{"formula": "monoclinic hafnium dioxide", "sg": "P2_1/c", "case": "fluorine-strontium pair (F_O–Sr_Hf), charge 0, spin 1/2, on the O site with 3 Hf at a mean 2.08 Å, about C1 symmetry, nucleus: Sr with 1 F at 2.30 Å and 6 O at 2.31 to 2.47 Å, part of the defect, 2.37 Å from the atom with the most spin", "xc": "r²SCAN on HSE06 geometries", "remark": "this charge is never the stable one; the sign means little, as η is near 1", "⁸⁷Sr quadrupole coupling e²Qq/h [MHz]": -70.1}
{"formula": "wurtzite gallium mononitride", "case": "strontium-for-gallium substitution (Sr_Ga), charge 0, spin 1/2, about Cs symmetry, nucleus: Sr with 5 N at 2.31 to 3.05 Å, part of the defect, 2.32 Å from the atom with the most spin", "xc": "PBEsol on HSE06 geometries", "⁸⁷Sr quadrupole coupling e²Qq/h [MHz]": 46.3, "site spin magnetisation (Voronoi-cell integration) [electrons]": 0.045}
{"formula": "ordered Hf0.5Zr0.5O2", "sg": "Pc", "case": "strontium-titanium pair (Sr_Hf–Ti_Hf), polar orthorhombic phase, Hf and Zr in alternate (001) planes, charge -1, spin 1/2, about C1 symmetry, nucleus: Sr with 8 O at 2.33 to 3.02 Å, part of the defect, 2.33 Å from the atom with the most spin", "xc": "DD-PBE0 on HSE06 geometries", "remark": "this charge is never the stable one; the sign means little, as η is near 1", "⁸⁷Sr quadrupole coupling e²Qq/h [MHz]": -34.0}
{"formula": "monoclinic zirconium oxide", "sg": "P2_1/c", "case": "fluorine-strontium pair (F_O–Sr_Zr), charge 0, spin 1/2, on the O site with 3 Zr at a mean 2.09 Å, about C1 symmetry, nucleus: Sr with 1 F at 2.30 Å and 6 O at 2.32 to 2.48 Å, part of the defect, 2.38 Å from the atom with the most spin", "xc": "r²SCAN on HSE06 geometries", "remark": "this charge is never the stable one", "⁸⁷Sr quadrupole coupling e²Qq/h [MHz]": -67.1, "site spin magnetisation (Voronoi-cell integration) [electrons]": 0.017}